Computed values

iridium gold silicide Ir2AuSi2 (No. 139), (101) facet, 6.9-Å-thick slab | BEEF-vdW | work function Φ: 4.71 eV
francium rubidium niobium telluride Fr2RbNbTe4 (No. 121), (100) facet, 18.4-Å-thick slab | BEEF-vdW (remark: doubtful: it includes the strain energy of another functional's geometry) | surface energy per unit area: 0.13 J/m^2
ZrNbAlC (P-3m1), (11-20) surface, 8.0 Å film | HSE06 | calculated band-gap energy: 0.00 eV
Ni3Sn2 (R-3m), (10-11) surface, 4.4 Å film | r2SCAN+rVV10 | average DOS within approximately ±0.2 eV of the Fermi level: 1.039 states/eV per atom
TiRu5Si4 (P4/mmm) | HISS | calculated band-gap energy: 0.00 eV
Ca2Zr3O8 (C2/m) | HSE06 | calculated minimum direct band gap: 5.548 eV
MgCd4ZnTe6 (P3m1), Sb substituting for Te (site 5 of 6), 4.17% Sb | HSE03 | calculated energy gap between occupied and unoccupied states: 0.000 eV
ordered In0.5Al0.5S (No. 46) | HSEsol | calculated largest gap near E_F: 1.708 eV | calculated energy gap between occupied and unoccupied states: 1.708 eV
As3 S1 Sc4 (No. 65) | r2SCAN+SOC | average DOS within approximately ±0.4 eV of the Fermi level: 0.261 states/eV per atom
Nb3Mo5 (Im-3m), neutral Mo vacancy (next to 2 Mo and 6 Nb), 32-atom cell | PBEsol | average DOS within approximately ±0.4 eV of the Fermi level: 0.655 states/eV per atom
LiO2Cl, sheet | LDA | ionisation energy: 4.67 eV
Mo2 S2 Se1 Te1 (No. 12), ultrathin sheet, 2L | TASK | ionisation energy: 5.63 eV